DFT results

Task: estimate the r2SCAN+rVV10 result for a film of Sr2TiO4(001) (I4/mmm) on Al5C3N(0001) (P6_3/mmc).
Answer: work of separation 1.21 J/m², shortest distance across 1.91 Å and interface dipole -2.35 eV

Task: estimate the r2SCAN+rVV10 with HSE06 band edges result for C2/m Al2O3(100) on Pnma SrHfO3(010).
Answer: valence offset (film less substrate) 0.07 eV and conduction offset (film less substrate) 0.97 eV